Computed values

r²SCAN+D4 run on Li2Ag4Te3 [P-3m1] finished: formation energy = -0.4 eV/atom
r2SCAN run on hexagonal NbRe₄N₃ [P6̄m2] finished: density = 16.20 g/cm³, formation energy with respect to competing phases = 66 meV atom⁻¹, cohesive energy (E_coh) = 6.73 eV/atom, density of states at the Fermi level = 0.29 per eV per atom